rev-vdW-DF2//PBE0-D3(BJ) gives the gas-phase reaction SiH3CH3 → CH4 + SiH2 (remark: not checked against measurements) a reaction enthalpy at 298 K of 216.5 kJ/mol.

RPBE//PBE0-D3(BJ) gives the gas-phase reaction CFCOH → CFCO + H a reaction enthalpy at 298 K of 216.7 kJ/mol.

ωB97M-V//PBE0-D3(BJ) predicts that the gas-phase reaction Hf(NMe2)4 + NH3 → Hf(NH2)(NMe2)3 + HNMe2 (remark: not checked against measurements) has a reaction enthalpy at 298 K of 4.5 kJ/mol, a ΔG$_{rxn}$ at 298 K and 1 bar of -5 kJ/mol, a ΔG$_{rxn}$ at 500 K and 1 bar of -13 kJ/mol and a ΔG$_{rxn}$ at 700 K and 1 bar of -22 kJ/mol.

ωB97M(2)//PBE0-D3(BJ) predicts that the gas-phase reaction Ti(N(CH3)2)2Cl2 → Ti(N(CH3)2)2Cl + Cl (remark: not checked against measurements) has a reaction enthalpy at 298 K of 450.1 kJ/mol.

PBE0-D3(BJ) gives the gas-phase reaction AlH2(CH3CH(CH3)O) → AlH(CH3CH(CH3)O) + H (remark: not checked against measurements) a reaction enthalpy at 298 K of 332.5 kJ/mol and a reaction entropy at 298 K and 1 bar of 117 J/(mol K).

optB88-vdW//PBE0-D3(BJ) predicts that the gas-phase reaction Sc(acac)3 → Sc(acac)2 + acac (acac: acetylacetonate) (remark: not checked against measurements) has a reaction enthalpy at 298 K of 415.6 kJ/mol.

ωB97M-V//PBE0-D3(BJ) predicts that the gas-phase reaction Zn(OtBu)2 → Zn(OH)(OtBu) + Me2C=CH2 (remark: not checked against measurements) has a reaction enthalpy at 298 K of 59.3 kJ/mol, a ΔG$_{rxn}$ at 298 K and 1 bar of 2 kJ/mol, a ΔG$_{rxn}$ at 500 K and 1 bar of -39 kJ/mol and a ΔG$_{rxn}$ at 700 K and 1 bar of -80 kJ/mol.

r2SCAN+rVV10//PBE0-D3(BJ) predicts that the gas-phase reaction Al(CH2CHCH2)(N(CH3)2)2 → Al(N(CH3)2) + CH3N(CH3)CH2CHCH2 (remark: not checked against measurements) has a reaction enthalpy at 298 K of 231.2 kJ/mol.